DFT results

## Ti3CN2 (P21/m), B substituting for N (site 1 of 2), 25% B
DFT (PBEsol) results
mean density of states in a window of roughly ±0.4 eV centred on E_F: 0.296 states/eV per atom

## AgPtNi2Cd3Sn3 (Pm)
r2SCAN meta-GGA results
V/N: 19.2 Å3/atom